Computed values

Calculations on a surface Hf atom (bonded to 6 O, and to N of the adsorbate; 1.9 Å below the adsorbate-free surface's top heavy atom) beside the adsorbed product of the step OH* + aniline → NHPh* + H2O on hydroxylated monoclinic HfO2 (-111) facet with 2.3 terminal OH and 2.3 μ-OH groups per nm² (coverage 0.76 per nm²) with r²SCAN on r²SCAN+rVV10 geometries (remark: the product may have lower forms) yield a ground-state q_Bader(Hf) of 2.61 e and a final-state Bader charge of Hf, including the core-hole charge of 2.71 e.